Calculated properties

r2SCAN+rVV10 gives the band of the skeletal bend at C bonded to three C and N (mixed with the rock of CH3 bonded to C; the highest in wavenumber of 3 such; one mode per cell) at the reacting site before the step O-SiH2(NHtBu)* + H2O → O-SiH2(OH)* + tBuNH2 (earlier: SiH2(NHtBu)2 binds at O-H and loses NHtBu as tBuNH2) on amorphous InGaZnO₄ surface model (OH coverage = 6.9 nm⁻²) (A_cell = 1.2 nm²) (remark: one small patch, and a learned potential made the glass) a share of the named motion in the band of 38 %.
r2SCAN+rVV10 gives the band of the rock of CH3 bonded to Si (mixed with the antisymmetric Si-C stretch of CH3 bonded to Si; Al-O stretch of OH bonded to two Al; the 3rd highest in wavenumber of 3 such; 2 modes per cell) at the reacting site after the step O-H* + SiMe3(NMe2) → O-SiMe3* + HNMe2 on hydroxylated α-Al₂O₃(0001) surface with 15.3 bridging OH groups per nm² (A_cell = 1.4 nm²) (remark: the product may have lower forms) a share of the named motion in the band of 50 %.
r2SCAN+rVV10 predicts that the band of the Hf-O stretch of O bonded to B and Hf (one mode per cell) at the reacting site after the step B-O-H* + HfCl4 → B-O-HfCl3* + HCl (earlier: BCl3 binds at O-H and loses Cl as HCl, then H2O replaces the grafted group's Cl with OH, releasing HCl (twice)) on α-cristobalite SiO₂(101) with a single-silanol density of 4.9 nm⁻² (A_cell = 1.6 nm²) (remark: the product may have lower forms; less sure, as it couples to atoms that were held) has a share of the named motion in the band of 51 %.
r2SCAN+rVV10 predicts that the band of the rock of CH3 bonded to N (mixed with the antisymmetric deformation of CH3 bonded to N; the highest in wavenumber of 4 such; 3 modes per cell) at the reacting site after the step Hf(NMe2)4 → Hf(NMe2)3* + NMe2* on clean Ir(111) surface (A_cell = 1.0 nm²) (remark: the product may have lower forms) has a share of the named motion in the band of 70 %.